Calculated properties

aluminum nitride (AlN) [P6₃mc], ordered alloy formed by replacing 1 out of every 8 N atoms with Si, hexagonal wurtzite, P3m1-symmetric Al₈N₇Si cell with no net charge, stretched along [0001], free of lateral and shear stress by DFT (r2SCAN) (remark: run without spin, though a magnetic state lies lower at the highest stress) => d(Al–N) of the most stretched bond at tensile strain ε = 0% 1.966 Å, d(Al–N) of the most stretched bond at tensile strain ε = 1% 1.981 Å, d(Al–N) of the most stretched bond at tensile strain ε = 2.5% 2.006 Å, d(Al–N) of the most stretched bond at tensile strain ε = 5% 2.060 Å, d(Al–N) of the most stretched bond at tensile strain ε = 7.5% 2.136 Å, d(Al–N) of the most stretched bond at tensile strain ε = 8.8% 2.198 Å